LaNi2Zn5 (Immm) / DFT (r2SCAN) / shear modulus: 29 GPa / E: 78 GPa
Sb3AsTe3 (R-3m) / r2SCAN+rVV10 / shear modulus: 22 GPa / E: 55 GPa
CdZnTeS (R3m) / r2SCAN+rVV10 / shear modulus: 20 GPa / E: 54 GPa
NaBaSbS3 (P21/c) / DFT (r2SCAN) / shear modulus: 17 GPa / E: 42 GPa
HfBi (Cmcm) / DFT (r2SCAN) / shear modulus: 54 GPa / E: 136 GPa
YMn6Ge6 (P6/mmm) / DFT (r2SCAN) / shear modulus: 96 GPa / E: 233 GPa
BaZn2O3 (Cmc21) / r2SCAN+rVV10 / shear modulus: 29 GPa / E: 81 GPa
CsCl-type LiHg (Pm-3m) / DFT (r2SCAN) / shear modulus: 19 GPa / E: 48 GPa
Zr3O (R32) / DFT (r2SCAN) / shear modulus: 67 GPa / E: 173 GPa
SrTa4O6 (P4/mmm) / DFT (r2SCAN) / shear modulus: 129 GPa / E: 323 GPa
NaY2Te3 (Immm) / DFT (r2SCAN) / shear modulus: 28 GPa / E: 70 GPa
half-Heusler hafnium nickel tin / DFT (r2SCAN) / shear modulus: 86 GPa / E: 215 GPa [measured: shear modulus 65.9 GPa (half-Heusler, isotropic polycrystal, printed as c44, RUS), Young's modulus 161.1 GPa (half-Heusler, polycrystal, RUS)]
Ti2ZnGe3 (Amm2) / DFT-PBEsol / shear modulus: 79 GPa / E: 194 GPa
KPd2As2 (I4/mmm) / r2SCAN+rVV10 / shear modulus: 26 GPa / E: 70 GPa
TiTaO4 (I41md) / r2SCAN+U / shear modulus: 102 GPa / E: 266 GPa
Ga2AlAs3 (I-4m2) / DFT (r2SCAN) / shear modulus: 47 GPa / E: 116 GPa